First-principles data

crystal; space group; functional; remark; result
SrBeAsH; No. 156; MACE-MPA-0 (machine-learned potential); without LO-TO splitting; top optical phonon 1370 cm⁻¹
TaNb2C2; Immm; r2SCAN meta-GGA; -; "density of states within about 0.2 eV of the Fermi level 0.351 states/eV per atom; Drude plasma energy (mean over directions) 4.513 eV; resistivity times mean free path, ρλ (mean over directions) 14.33 10⁻¹⁶ Ω m²"
KIn₂ClBr₂; No. 139; r2SCAN meta-GGA; -; energy of formation -1.27 eV per atom
CdHgSeTe; No. 160; r2SCAN meta-GGA; doubtful: it includes the strain energy of another functional's geometry; energy of formation -0.43 eV per atom